MACE-MPA-0 (machine-learned potential) gives Fe2Pt2PdNi2 in #12 a ΔE_f of -0.1 eV/atom. WC gives a NaBH4(110) slab in #137 (9.0 Å film) an electron affinity of 0.9 eV. PET-OMat-S (machine-learned potential) predicts that Al3B4N7 in #160 has an elastic tensor component C44 of 142.0 GPa, a ν_VRH of 0.234 and an empirical Vickers hardness estimate of 25.05 GPa. r2SCAN gives Be2GeSiAs3P in P1 a mean separation ⟨d⟩ between arsenic and its 4 closest neighbors of 2.325 Å. vdW-DF2 predicts that a germanium-on-antimony substitution in In3P2Sb in #4 (1 in 4) (remark: doubtful: it includes the strain energy of another functional's geometry) has a substitutional energy of 0.5 eV. HSE06 predicts that a bismuth-on-tellurium substitution (next to 3 Be and 1 Zn) in BeZnTe2 in #31 (1 in 16) has a calculated maximum bandgap in the neighbourhood of the Fermi energy of 2.307 eV and a calculated energy gap between occupied and unoccupied states of 0.000 eV. LDA predicts that a bromine-on-oxygen substitution in Sn2CN2O in #56 (1 in 8) has a net spin magnetisation per cell of 0.992 Bohr magnetons and a maximum spin magnetic moment on a single atom of 0.325 Bohr magnetons. rVV10 predicts that a lead-on-arsenic substitution in As2O3 in #5 (1 in 12) has a substitutional energy of 1.4 eV. GAM predicts that a neutral B interstitial in Ru2Co3Ni in Pm (36-atom cell, from the pure elements) (remark: doubtful: it includes the strain energy of another functional's geometry) has a formation energy E_f of 1.1 eV. PBEsol predicts that La2AgSi2 in #12 has a density of states within about 0.2 eV of the Fermi energy of 0.630 states/eV per atom. DD-RSH-CAM predicts that a strontium-on-barium substitution in Ba2UZnO6 in #225 (1 in 8) has a calculated maximum bandgap in the neighbourhood of the Fermi energy of 5.286 eV and a calculated energy gap between occupied and unoccupied states of 5.286 eV. r2SCAN+D3(BJ)-ATM predicts that a Ca2Pd2In3(001) slab in #12 (13.6 Å film) has a work function φ of 4.0 eV. MACE-MPA-0 (machine-learned potential) gives Cs2CdGeS3O in #1 a ΔE_f of -1.0 eV/atom. PBEsol+DMFT predicts that the (010) surface of Y2CoSi2 in C2/m (4.1 Å film) has a calculated band gap of 0.0 eV. PBEsol+SOC gives a film with its surfaces parallel to the (110) planes of GaN (about 8 Å thick, with In for the outermost Ga) (remark: doubtful) a work function φ of 3.9 eV. LDA gives the (110) surface of wolframite-type ScNbO4 in P2/c (7.3 Å film) (remark: doubtful: it includes the strain energy of another functional's geometry) a specific surface energy of 1.6 J m⁻². SG4 gives a SrLa5Au6(010) slab in #65 (7.9 Å film) (remark: doubtful: it includes the strain energy of another functional's geometry) a specific surface energy of 0.9 J m⁻². r2SCAN predicts that a two-dimensional structure of MnCr2O8 in #147 (2 layers) has an E_vac − E_VBM of 9.0 eV. BEEF-vdW predicts that TiNi4P2 in #136 has a density of states within about 0.4 eV of the Fermi energy of 0.800 states/eV per atom. PBEsol gives the (010) surface of K2PbSSe in P21/m (6.5 Å film) an electron affinity of 1.8 eV. r2SCAN+rVV10 predicts that the (110) surface of Ti2CrRh in P4/mmm (10.6 Å film) has a magnetic moment per atom of 0.4 μ_B/atom. HSEsol gives an iron-on-platinum substitution in a sheet of PtS2 (8.33% Fe) (remark: doubtful: the cells may be in different spin or electronic states, so their differences needn't come from the stated change) a calculated maximum bandgap in the neighbourhood of the Fermi energy of 1.885 eV and a calculated energy gap between occupied and unoccupied states of 1.885 eV. LDA predicts that a CsMgI3(10-10) slab in #194 (21.1 Å film) (remark: doubtful: it includes the strain energy of another functional's geometry) has a specific surface energy of 0.1 J m⁻². MACE-MPA-0 (machine-learned potential) predicts that HfZrSn in #62 has a lowest zone-center optical phonon frequency (negative if imaginary) of 45.57 cm^-1. GAM gives a technetium-on-manganese substitution in a sheet of Mn2NiO8 (1 in 6) (remark: doubtful: it includes the strain energy of another functional's geometry) a substitutional energy of -2.5 eV. PET-MAD-S 1.6 (machine-learned potential) predicts that Mo4AlSi3Ge4 in Imm2 has a mean atomic volume of 14 Å³/atom. PBEsol predicts that NbAu in #67 has a density of states within about 0.2 eV of the Fermi energy of 0.623 states/eV per atom, an average v_F of 5.294 10⁵ m/s, a shear modulus (VRH average) of 36.10 GPa, a Hill-averaged Young's modulus of 101.7 GPa, a ν_VRH of 0.408 and a polycrystalline longitudinal sound velocity of 4.076 km s⁻¹. r2SCAN gives a tin-on-gallium substitution (next to 8 Ga and 4 Hf) in Mg2HfGa5 in #12 (1 in 20) a density of states within about 0.4 eV of the Fermi energy of 0.351 states/eV per atom. HSE06 gives a mercury-on-indium substitution (site 1 of 2) in Y3Sc3In2N8 in #6 (1 in 4) (remark: doubtful) a net spin magnetisation per cell of 0.500 Bohr magnetons and a maximum spin magnetic moment on a single atom of 0.072 Bohr magnetons. r2SCAN predicts that a sodium-on-hafnium substitution (4-fold site) in Hf3Ge2 in #127 (1 in 18) has an a-axis lattice constant of 7.115 Å, a unit cell dimension c of 3.721 Å, a mean dopant–neighbour distance over the 4 closest atoms of 2.807 Å and a lattice volume change on a per-atom basis of 0.457 %. PBEsol gives Rb2NaMgF6 in Fm-3m a density of states within about 0.4 eV of the Fermi energy of 1.438 states/eV per atom. HSE06 gives a phosphorus-on-tellurium substitution (site 2 of 2) in Ag2Ga2SeTe3 in #5 (1 in 12) (remark: doubtful: it includes the strain energy of another functional's geometry) a substitutional energy of 1.4 eV.